{"compound": "bare, step-free MnP-type PtSi(100) surface with Si as the terminating layer", "system": "termination whose next layer down is (Pt) at a depth of 0.96 Å, minimal surface unit cell", "method": "r2SCAN", "remark": "not checked against measurements", "R_inter (fraction of electrons reflected into another band)": 0.12}
{"compound": "P-3m1 Pt2Al3(01-12) with a flat, clean surface", "system": "primitive surface unit cell", "method": "r2SCAN", "remark": "not checked against measurements", "R_inter (fraction of electrons reflected into another band)": 0.44}
{"compound": "Al/Ni-terminated Cmmm Ni5Al3(110) with a flat, clean surface", "system": "primitive surface cell, with the a axis shorter than b", "method": "r2SCAN", "remark": "not checked against measurements", "R_inter (fraction of electrons reflected into another band)": 0.23}
{"compound": "Al-terminated L12 Al3Li(100) with a flat, clean surface", "system": "primitive surface cell", "method": "r2SCAN", "remark": "not checked against measurements", "R_inter (fraction of electrons reflected into another band)": 0.05}
{"compound": "bcc W(100) with an ordered adlayer of one O atom per primitive surface cell", "system": "primitive surface unit cell", "method": "r2SCAN", "remark": "not checked against measurements; the bare face reconstructs in a wider cell; the layer's order was imposed; the layer has no moiré or disorder to scatter from", "R_inter (fraction of electrons reflected into another band)": 0.20}
{"compound": "Pd/Si-terminated Fe2P-type Pd2Si(10-10) with a flat, clean surface", "system": "primitive surface unit cell", "method": "r2SCAN", "remark": "not checked against measurements", "R_inter (fraction of electrons reflected into another band)": 0.32}
{"compound": "bcc Mo(110) with a flat, clean surface", "system": "primitive surface cell", "method": "r2SCAN", "remark": "not checked against measurements", "R_inter (fraction of electrons reflected into another band)": 0.07}
{"compound": "fluorite PtAl2(110) with a flat, clean surface", "system": "primitive surface unit cell", "method": "r2SCAN", "remark": "not checked against measurements", "R_inter (fraction of electrons reflected into another band)": 0.18}
{"compound": "bare CsCl-type RuAl(211) with an atomically flat surface", "system": "primitive surface unit cell", "method": "r2SCAN", "remark": "not checked against measurements", "R_inter (fraction of electrons reflected into another band)": 0.41}
{"compound": "Al-terminated D513 Ni2Al3(0001) with a flat, clean surface", "system": "cut with its top layer 1.00 Å above the next (Ni) layer, primitive surface cell", "method": "r2SCAN", "remark": "not checked against measurements", "R_inter (fraction of electrons reflected into another band)": 0.11}
{"compound": "clean, flat Si-terminated C40-VSi2(10-11) surface", "system": "termination whose top layer sits 0.52 Å above the next (Si/V) layer, primitive surface unit cell", "method": "r2SCAN", "remark": "not checked against measurements", "R_inter (fraction of electrons reflected into another band)": 0.16}
{"compound": "Co-terminated B20 CoSi(111) with a flat, clean surface", "system": "cut with its top layer 0.71 Å above the next (Si) layer, primitive surface cell", "method": "r2SCAN", "remark": "not checked against measurements; leaves out conduction by topological surface states; a lower electronic state was found but not used", "R_inter (fraction of electrons reflected into another band)": 0.25}
{"compound": "Al-terminated CsCl-type NiAl(100) with an ordered adlayer of one O atom per primitive surface cell", "system": "primitive surface cell", "method": "r2SCAN", "remark": "not checked against measurements; the layer's order was imposed; the layer has no moiré or disorder to scatter from", "R_inter (fraction of electrons reflected into another band)": 0.12}
{"compound": "clean, flat Si-terminated C40-NbSi2(10-11) surface", "system": "termination whose top layer sits 0.50 Å above the next (Nb/Si) layer, primitive surface unit cell", "method": "r2SCAN", "remark": "not checked against measurements", "R_inter (fraction of electrons reflected into another band)": 0.17}
{"compound": "Ti-terminated L10 TiAl(110) with a flat, clean surface", "system": "primitive surface unit cell", "method": "r2SCAN", "remark": "not checked against measurements; a lower electronic state was found but not used", "R_inter (fraction of electrons reflected into another band)": 0.01}
{"compound": "Al/Pt-terminated B20 PtAl(100) with a flat, clean surface", "system": "cut with its top layer 0.92 Å above the next (Al/Pt) layer, termination variant 1, primitive surface cell", "method": "r2SCAN", "remark": "not checked against measurements; leaves out conduction by topological surface states", "R_inter (fraction of electrons reflected into another band)": 0.47}